Computed values

## TaMo₂CN₂ (space group Cm, No. 8), biaxially strained by -1.6% in the (100) plane
PBEsol results
longest distance from C to its first shell of neighbours: 2.204 Å
strain normal to the (100) plane: 0.922 %

## SnSi₂CGe₂ (space group Imm2, No. 44)
PBE results
longest distance from C to its first shell of neighbours: 1.893 Å

## Si3C2Ge (space group Imm2), +0.8% uniaxial strain along [100]
PBEsol results
longest distance from C to its first shell of neighbours: 1.936 Å
mean transverse strain: -0.173 %

## tantalum titanium carbide Ta₂TiC₃ (space group C2/m, No. 12), under uniaxial strain of -1.5% in the [100] direction
PBEsol results
longest distance from C to its first shell of neighbours: 2.229 Å
mean transverse strain: 0.291 %

## titanium tantalum tungsten carbide Ti₄TaW₃C₄ (space group Cm, No. 8), biaxially strained by +1% in the (001) plane
r²SCAN results
longest distance from C to its first shell of neighbours: 2.178 Å
strain normal to the (001) plane: -1.028 %

## SnSi₃C₂Ge₂ (space group Pmm2, No. 25), biaxially strained by +2.4% in the (100) plane
PBEsol results
longest distance from C to its first shell of neighbours: 2.029 Å
strain normal to the (100) plane: -1.636 %

## Ge₂SiC (space group Pmm2, No. 25), under 6 GPa pressure
PBEsol results
longest distance from C to its first shell of neighbours: 2.000 Å
change in volume: -5.060 %

## AgAlB₄C₄ (space group P2/m, No. 10), under uniaxial strain of -1% in the [001] direction
PBE results
longest distance from C to its first shell of neighbours: 1.646 Å
mean transverse strain: 0.221 %

## Ta₂NbCN₂ (space group Imm2, No. 44), biaxially strained by +1% in the (001) plane
PBE results
longest distance from C to its first shell of neighbours: 2.211 Å
strain normal to the (001) plane: -0.721 %

## Si₂CGe (space group Cm, No. 8), biaxially strained by -2.4% in the (010) plane
PBE results
longest distance from C to its first shell of neighbours: 2.016 Å
strain normal to the (010) plane: 1.702 %

## PbC₂O₄ (space group P-1, No. 2), biaxially strained by +1% in the (001) plane
rev-vdW-DF2 results
longest distance from C to its first shell of neighbours: 1.277 Å
strain normal to the (001) plane: -1.210 %

## Zr3Ti3C2N4 (space group Cm), +3% uniaxial strain along [010]
r²SCAN results
longest distance from C to its first shell of neighbours: 2.320 Å
mean transverse strain: -0.645 %

## orthorhombic Mo₂C, under 5 GPa pressure
LDA results
longest distance from C to its first shell of neighbours: 2.090 Å
change in volume: -1.463 %

## Nb₄MnC₂S₄ (space group P2/m, No. 10), under uniaxial strain of +1% in the [100] direction
PBEsol results
longest distance from C to its first shell of neighbours: 2.232 Å
mean transverse strain: -0.218 %

## Nb₄SiCN₂ (space group C2/m, No. 12), biaxially strained by +4.5% in the (001) plane
PBE results
longest distance from C to its first shell of neighbours: 2.337 Å

## CO₂ (space group C2, No. 5), biaxially strained by -1.5% in the (001) plane
PBEsol results
longest distance from C to its first shell of neighbours: 1.413 Å
strain normal to the (001) plane: 1.027 %

## GeSi₂C₂Sn (space group Imm2, No. 44), under 9 GPa pressure
r²SCAN results
longest distance from C to its first shell of neighbours: 1.979 Å
change in volume: -5.956 %

## Ti4Nb2C3N3 (space group Pm), -0.8% biaxial strain in the (001) plane
r²SCAN results
longest distance from C to its first shell of neighbours: 2.172 Å
strain normal to the (001) plane: 0.551 %

## TaSi₃C₂Ge₂ (space group Pm, No. 6), under uniaxial strain of -0.8% in the [100] direction
PBE results
longest distance from C to its first shell of neighbours: 1.891 Å

## Si₂CSn (space group Pmm2, No. 25), under 3 GPa pressure
PBE results
longest distance from C to its first shell of neighbours: 1.901 Å
change in volume: -2.894 %

## Nb₄CP₃ (space group Pmmm, No. 47), under 5 GPa pressure
PBEsol results
longest distance from C to its first shell of neighbours: 2.430 Å
change in volume: -2.449 %

## tantalum molybdenum vanadium carbide Ta₃Mo₂VC₆ (space group Pm, No. 6), biaxially strained by -1.5% in the (100) plane
PBE results
longest distance from C to its first shell of neighbours: 2.321 Å
strain normal to the (100) plane: 1.223 %

## GeSi₃C₄ (space group Pmm2, No. 25), under 1 GPa pressure
r2SCAN+rVV10 results
longest distance from C to its first shell of neighbours: 1.687 Å
change in volume: -1.719 %

## hafnium tantalum niobium carbide HfTa₂NbC₄ (space group Cm, No. 8), biaxially strained by -1.5% in the (001) plane
r²SCAN results
longest distance from C to its first shell of neighbours: 2.283 Å
strain normal to the (001) plane: 0.808 %